DFT results

| crystal | space group | case | theory | remark | result |
|---|---|---|---|---|---|
| bixbyite indium sesquioxide | - | Ti_In, C2-symmetric In site, charge +1, no free-carrier scattering, 1e20 defects/cm³ | HSE06 (partly with r2SCAN force constants) + T-matrix and Boltzmann transport | the same calculation in r2SCAN missed its lab check on dopants that give free carriers; the defect's scattering is probably a little low | lattice contribution to thermal conductivity at room temperature including boundary scattering with L_b = 20 nm 3.58 W/(m·K); lattice contribution to thermal conductivity at room temperature including boundary scattering with L_b = 100 nm 5.86 W/(m·K); lattice contribution to thermal conductivity at room temperature including boundary scattering with L_b = 1000 nm 9.72 W/(m·K) |
| gaseous ZnFI⁺ | - | doublet, cation of: fluoroiodozinc | ωB97X-D3(BJ) | - | net Hirshfeld charge on the Zn atom 0.75 e; net Hirshfeld charge on the F atom -0.30 e; net Hirshfeld charge on the I atom 0.55 e; Hirshfeld spin population on the Zn atom 0.03; Hirshfeld spin population on the F atom 0.00; Hirshfeld spin population on the I atom 0.97 |
| MoI2/MoSi2(10-11) (hexagonal phase, Si termination) | - | - | rev-vdW-DF2 | - | total net Bader charge summed over the adsorbate atoms -0.30 e; adsorption-induced work function change at a coverage of one adsorbate per 1.07 nm² 0.08 eV; maximum harmonic vibrational wavenumber of the adsorbate 257 cm-1 |
| tin monophosphide | I4mm, no. 107 | - | r2SCAN + Boltzmann transport | this method missed its lab check | phonon-limited electron mean free path at 295 K along the a axis, calculated as ρλ divided by the phonon-limited resistivity 15.0 nm; λ_c at 295 K, electron mean free path from (ρλ)_c/ρ_ph,c 15.0 nm; a-axis electron mean free path at 295 K (current-weighted average) 15.6 nm; electron mean free path along [001], weighted by contribution to the current, at 295 K 14.3 nm |
| gallium(III) nitride | - | Mg_Ga, charge -1 | DFT-r2SCAN | such values missed their lab check | initial-state N 1s BE shift vs. the perfect crystal (avg. of 4 atoms, 2.0 Å from defect center) -1.14 eV |
| amorphous indium-gallium oxide (2:1 In:Ga) | - | Ga atom (bonded to 6 O; 3.96 Å from the defect) at interstitial H (charge -1; as H on metal; nearest metals In at 1.8 Å, In at 2.2 Å, Ga at 2.3 Å, In at 2.6 Å and Ga at 3.5 Å) | HSE06 on r2SCAN geometries | such values missed their lab check; a learned potential made the glass; usually not the lowest form at this charge | NQCC C_Q for Ga-71 -17.5 MHz |
| gas-phase ion-pair formation e⁻ + BuPO3H2 → CH3CH2CH2CH2PO2OH⁺ (rearranged) + H⁻ + e⁻ | - | parent molecule: butylphosphonic acid | r2SCAN-D4//ωB97X-D3(BJ) | not checked against measurements | 0 K thermochemical threshold energy 11.42 eV |
| amorphous In-Zn oxide (In:Zn = 5:1) | - | O atom (of a hydroxyl; neighbours In at 2.27 Å (which has 5 O), In at 2.39 Å (6 O), In at 2.43 Å (6 O); H at 0.976 Å; 0.98 Å from the defect) at interstitial H (charge +1; as a hydroxyl; nearest metals In at 2.4 Å, In at 2.5 Å, In at 2.6 Å, In at 2.8 Å and In at 3.3 Å) | DFT-r2SCAN | such values missed their lab check; a learned potential made the glass | ¹⁷O QCC (C_Q) -5.72 MHz; EFG tensor asymmetry 0.53 |
| bare TiSi2(001) in the C54 phase | - | reaction Ru(cymene)(chd) → C16H21Ru* + H* (by C-H scission; Ru(cymene)(chd) = (1,3-cyclohexadiene)(p-cymene)ruthenium), 1.57 nm² cell, gas at 10 Pa | transition-state theory on rev-vdW-DF2//r2SCAN+rVV10 | this method missed its lab check on sticking probabilities; a higher saddle may lie on the way; the slab has a lower form | base-10 logarithm of the reverse rate coefficient in s⁻¹ at 250 °C 8.0; log10 of the reactive sticking probability at 250 °C 0.0 |
| OH/H-terminated Si(100)-(2×1) (one of each per dimer, all OH on the same side of the dimer row) | - | O atom (in C2H4O; bonded to C, and to Si of the surface) of reacted MeCHO (inserted into a surface Si-Si bond), coverage 0.85 per nm² | r2SCAN ΔSCF on r2SCAN+rVV10 geometries | other products may be lower | O 1s core-electron binding energy (CEBE) from the adsorbate-free substrate's vacuum level on a scale anchored to one measured line 536.11 eV |
| aqueous substitution reaction between H3PO4 and SiF3(OAs(OH)2) yielding SiF3(OP(O)(OH)2) and As(OH)3 | - | undissociated molecules at 1 mol/L in pure water, no explicit solvent | ωB97M-V/C-PCM//B3LYP-D4 | checked against only a few measurements | free energy of reaction ΔG_r (T = 25 °C) 20.1 kJ/mol |
| vacuum-separated Hf0.5Zr0.5O2 (101) slab containing 6 cation planes and constructed from the non-centrosymmetric orthorhombic structure (space group Pca2_1) | - | polar axis c, Hf and Zr in alternate planes, with 3 H2O taken up on each face and 1 × (H⁺ taken off on the positive face and H⁺ added on the negative face) per 37 Å² cell | r2SCAN+rVV10 | not checked against measurements | γ_surf (mean of both faces, relative to the crystal and free H2O at 0 K) -0.10 J/m^2; E_form from bulk monoclinic P21/c and free molecular H2O at 0 K 0.1 meV per cation; parent bulk phase energy with the monoclinic (P21/c) bulk set to zero 38.7 meV per cation; reaction energy ΔE_rxn for H2O uptake (per cell, bare-film reference, negative if downhill) -10.315 eV |
| amorphous InGaZnO4 of low density (5.53 g/cm³) | - | In atom (with a share of the trapped electrons; neighbours O at 2.08, 2.09 and 2.13 Å; nearest metal In at 2.81 Å; 4.34 Å from the defect) at interstitial H (charge -1; as a hydroxyl; nearest metals Zn at 2.3 Å, In at 2.5 Å, In at 2.6 Å, In at 3.0 Å and Ga at 3.5 Å) | DFT-r2SCAN | a learned potential made the glass; metals trap two of the electrons, and in HSE06 such forms are almost never as stable as charge +1; includes a lasting rearrangement of the glass | s-electron gain inside the atomic sphere vs. the same atom with no defect 0.10 |
| Ti-doped Ir(100) (one substitutional dopant, site 1.8 Å below the surface) | - | - | BEEF-vdW on rescaled rev-vdW-DF2 geometries | the same calculation in rev-vdW-DF2 missed its lab check on pure metals; the real surface reconstructs, unlike this one | energy to replace one iridium atom with titanium using the elemental solids as reservoirs -2.80 eV; solute segregation energy (zero at the corresponding site 3.8 Å deep, negative where this site is more stable) -0.47 eV |
| [MoCl(OH)(H2O)4]⁺ in aqueous solution | - | octahedral, quartet | ωB97M-V/SMD//B3LYP-D4 with no outer waters | - | E_HOMO -8.239 eV; LUMO level (possibly a diffuse orbital) 0.382 eV; implicit solvation energy -461.5 kJ/mol; dipole moment relative to the centre of mass 20.27 D |
| α-aluminium oxide | R-3c, no. 167 | Cu_Al, neutral, 2 unpaired electrons | DFT-HSE06 | - | on-site force constant of Cu along the softest direction 21.7 eV/Å²; Cu self-force constant in the principal direction of intermediate stiffness 24.5 eV/Å²; on-site spring constant k_max of copper in the direction of greatest stiffness 24.5 eV/Å² |
| 4H-SiC (P63mc) doped with 3.8×10²⁰ cm⁻³ As (0.781% of the C sublattice) | - | periodic array of neutral dopants, site beside 4 Si (hexagonal), at the undoped r2SCAN lattice, site symmetry 3m, no spin-orbit coupling | LAK on r2SCAN geometries | the same calculation in HSE06 missed its lab check; another form is close in energy, and other methods may prefer it | calculated doping-induced band gap change between the host-like band edges -0.080 eV |
| monoclinic P21/c ZrO2 with 3.12% cation-site Sr doping and 1.56% of O sites vacant for charge compensation | - | clamped to the polar phase's (001) plane at -2% biaxial strain, in its own lowest orientation, one quasi-random Zr31SrO63 cell | r2SCAN+rVV10 | - | Born effective charge Z* of Sr (average) 2.71 e; Born effective charge Z* of Zr (average) 5.29 e; Born effective charge Z* of O (average) -2.64 e |
| an O vacancy with added F near the interface of amorphous HfO2 on amorphous Al2O3 | - | 0.1 Å into the amorphous Al2O3 from interface 1 | HISS | one site in one model; shallow levels aren't counted | charge state stable throughout the band gap of amorphous HfO2 1 e |
| the gas-phase silylation RhCl(CO)2 + Si2Cl6 → Rh(SiCl3)(CO)2 + SiCl4 | - | - | transition-state theory with Eckart tunneling on PBE0-D3(BJ)//ωB97X-D3(BJ) | not checked against measurements; overstated, as the saddle lies below the reactants | log10 rate constant (cm3 molecule-1 s-1, 100 °C, high-P limit) -14.9; log10 rate constant (cm3 molecule-1 s-1, 200 °C, high-P limit) -15.1; log10 rate constant (cm3 molecule-1 s-1, 300 °C, high-P limit) -15.2; log10 rate constant (cm3 molecule-1 s-1, 400 °C, high-P limit) -15.3 |
| non-crystalline Ga2O3 | - | O atom (bonded to 3 Ga; 3.43 Å from the defect) at interstitial H (charge +1; as a hydroxyl; nearest metals Ga at 2.3 Å, Ga at 2.4 Å, Ga at 2.4 Å, Ga at 2.8 Å and Ga at 3.0 Å) | DFT-r2SCAN | not checked against measurements; a learned potential made the glass; without the cell's charged background, about 0.2 eV higher per unit of positive charge; with the core hole its sign may differ | initial-state ΔBE(O 1s) vs. the O mean in the defect-free film -0.04 eV; initial-state O 1s core-level shift (CLS) from the same atom's binding energy in the pristine structure 0.07 eV |
| aqueous [IrCl2(H2O)4]²⁺ | - | octahedral, doublet | B3LYP-D4/C-PCM with no outer waters | - | O–H bond length of the H with the most positive partial charge 0.976 angstrom; E_ZPE 282.8 kJ/mol; CN of Ir 6 |
| CH3CH2CH2(ads) on Al3Ti(110) with Al termination | - | - | rev-vdW-DF2 | - | total net Bader charge summed over the adsorbate atoms -0.71 e; adsorption-induced work function change at a coverage of one adsorbate per 1.4 nm² 0.04 eV; maximum harmonic vibrational wavenumber of the adsorbate 2996 cm-1 |
| the gas-phase ligand exchange NbF5 + SiCl4 → NbClF4 + SiCl3F | - | - | PW6B95-D3(BJ)//ωB97X-D3(BJ) | not checked against measurements | enthalpy change of the reaction at 298 K -25.3 kJ/mol |
| Mo(110) with half a monolayer of O adsorbed at three-fold hollows in a (2×1) pattern | - | B atom (bonded to 4 H and B; 1.9 Å above the adsorbate-free surface's top heavy atom) of intact adsorbed B2H6, coverage 0.89 per nm² | r2SCAN on r2SCAN+rVV10 geometries | at best metastable, as a reacted form is lower | B Bader charge (ground state) 1.82 e; Bader charge of B with the core hole (hole charge included) -0.17 e; screening electrons gained by the adsorbate with the core hole (Bader count, which overstates charge transfer) 0.68 |
| Ti_3 cluster supported on a MoS2 monolayer | - | lowest form found, unreacted with the surface | r2SCAN+rVV10 | this method missed its lab check; rests on an intact structure that is metastable against reacting with the surface | −E_form per atom of the adsorbed cluster, relative to isolated adatoms (positive = stable) 1.11 eV; reaction energy for cluster(N) → cluster(N−1) + isolated adatom, all adsorbed 2.40 eV; energy per atom relative to the bulk metal 1.35 eV; per-atom atomisation energy of the adsorbed cluster into gas-phase atoms, leaving the clean slab 3.53 eV |
| amorphous In-Ga-Zn oxide (In:Ga:Zn = 1:1:2) | - | O atom (bonded to 2 In and 1 Ga; 3.49 Å from the defect) at an O vacancy (charge +2; the missing O was bonded to 1 In and 3 Zn; nearest metals In at 2.1 Å, Zn at 2.3 Å, Zn at 2.5 Å, Zn at 2.8 Å and Ga at 3.4 Å) | DFT-r2SCAN | not checked against measurements; a learned potential made the glass; without the cell's charged background, about 0.2 eV higher per unit of positive charge; with the core hole its sign may differ | initial-state ΔBE(O 1s) vs. the O mean in the defect-free film -0.03 eV; initial-state O 1s core-level shift (CLS) from the same atom's binding energy in the pristine structure 0.05 eV |
| tetragonal (P42/nmc) ZrO2 with Li on 6.25% of the cation sites and compensating vacancies on 4.69% of the O sites | - | stress-free, one quasi-random Zr30Li2O61 cell | DFT-PBEsol | the same calculation in r2SCAN+rVV10 missed its lab check; the tetragonal cell has distorted in this method | energy relative to the monoclinic phase 1.6 meV per formula unit |
| t-ZrO2 (space group P42/nmc) co-doped with 6.25% La and 3.12% Si on cation sites plus 1.56% compensating V_O per O site | - | stress-free, one quasi-random Zr29La2SiO63 cell | r2SCAN+rVV10 | - | cell volume divided by the number of cation sites 34.04 Å³ |
| bare TiN(100) | - | surface N atom (bonded to 5 Ti, and to Si of the adsorbate; level with the adsorbate-free surface's top heavy atom) beside intact adsorbed SiF4, coverage 0.86 per nm² | r2SCAN ΔSCF on r2SCAN+rVV10 geometries | its lab check passed, but had no case like this | N 1s binding energy (referenced to the Fermi level, calibrated to one measured line) 397.55 eV; N 1s BE shift from the substrate signal 0.33 eV; initial-state N 1s chemical shift referenced to the substrate signal -0.18 eV; final-state (screening) contribution to the N 1s binding energy shift from the substrate line 0.51 eV |
| S at the coincidence interface of Ir(111) with Si-terminated 3C-SiC(111) | - | one solute atom per 0.77 nm², matched at 4:3 surface cells, rotated by 30°, SiC strained by 1.9% and 1.9% | DFT-r2SCAN | not checked against measurements; an idealized interface, with no sites tried inside the SiC | solute binding energy at the most stable site relative to a substitutional site in bulk Ir, negative if bound -1.23 eV |
| short-circuited Pd(001)/BaTiO3(001)/Pd(001) capacitor with a tetragonal P4mm film | - | 16 cation planes thick, ending in TiO2 below and BaO above, fcc Pd strained to fit the film, abrupt single-domain model, polarized toward the top interface, reached by spontaneous reversal from the opposite polarity, planes counted from the interface that the polarization points away from | r2SCAN+rVV10 | not checked against measurements | out-of-plane component of the cation–anion relative polar displacement for cation layer 7 0.15 angstrom; out-of-plane component of the cation–anion relative polar displacement for cation layer 8 0.13 angstrom; out-of-plane component of the cation–anion relative polar displacement for cation layer 9 0.15 angstrom; out-of-plane component of the cation–anion relative polar displacement for cation layer 10 0.13 angstrom; out-of-plane component of the cation–anion relative polar displacement for cation layer 11 0.15 angstrom; out-of-plane component of the cation–anion relative polar displacement for cation layer 12 0.13 angstrom |